Compound; Symmetry; System; Method; Remark; Result; expt.
nickel trialuminide (NiAl₃); C2/m; (010) facet, t_film = 5.6 Å; DFT (PBEsol); doubtful: the average over energy may be far from the value at the Fermi level itself, and can even change the other way; density of states within about 0.2 eV of the Fermi level 0.584 states/eV per atom; -
orthorhombic ruthenium diboride(100) slab; -; t_film = 5.7 Å; DFT (PBEsol); -; density of states within about 0.2 eV of the Fermi level 0.365 states/eV per atom; -
rutile ruthenium oxide; -; -; DFT (PBE); -; density of states within about 0.2 eV of the Fermi level 0.556 states/eV per atom; -
ZrMoTe₈(100) slab; P422; t_film = 19.4 Å; vdW-DF-C09; -; density of states within about 0.2 eV of the Fermi level 0.559 states/eV per atom; -
theta-Al₂Cu(101) slab; -; t_film = 5.6 Å; DFT (PBE); -; density of states within about 0.2 eV of the Fermi level 0.318 states/eV per atom; -
PtNiGeSi(010) slab; Pmc2₁; t_film = 6.0 Å; DFT (PBE); -; density of states within about 0.2 eV of the Fermi level 0.626 states/eV per atom; -
FeNiB₂(100) slab; Pmn2₁; t_film = 4.6 Å; DFT (PBE); doubtful; density of states within about 0.2 eV of the Fermi level 0.560 states/eV per atom; -
CdI2-type vanadium ditelluride; -; -; DFT-LDA; -; "density of states within about 0.2 eV of the Fermi level 0.707 states/eV per atom; mean Fermi velocity 3.179 10⁵ m/s; spin polarisation near the Fermi level 1.30 %; largest spin moment on one atom 0.791 μB"; -
L12 TiZn₃(111) slab; Pm-3m; t_film = 4.5 Å; revPBE; doubtful; density of states within about 0.2 eV of the Fermi level 0.772 states/eV per atom; -
MgSb₂(010) slab; P2₁/m; t_film = 6.0 Å; DFT (PBEsol); -; density of states within about 0.2 eV of the Fermi level 0.349 states/eV per atom; -
B2 ScCd; Pm-3m; -; WC; -; "density of states within about 0.2 eV of the Fermi level 1.057 states/eV per atom; mean Fermi velocity 3.343 10⁵ m/s"; -
L12 Pt₃Mn; Pm-3m; -; r2SCAN meta-GGA; -; "density of states within about 0.2 eV of the Fermi level 0.706 states/eV per atom; mean Fermi velocity 4.789 10⁵ m/s; spin polarisation near the Fermi level 21.28 %; largest spin moment on one atom 4.064 μB"; ordered moment 3.6 μB (Cu3Au type, for Mn, 77 K, atomically ordered)